Computed values

DFT (r2SCAN) gives the 12 O atoms (those within 4 Å of the defect) at an O vacancy holding one H (charge +1; as H on metal; the missing O was bonded to 1 Ga and 2 Zn; nearest metals Ga at 1.7 Å, Zn at 1.8 Å, Zn at 2.4 Å, Zn at 3.3 Å and Zn at 3.4 Å) in low-density a-InGaZnO4 model with ρ = 5.53 g·cm⁻³ (remark: not checked against measurements; a learned potential made the glass; without the cell's charged background, about 0.2 eV higher per unit of positive charge) an initial-state contribution to the mean oxygen 1s binding-energy shift from the same atoms in the absence of the defect of 0.11 eV.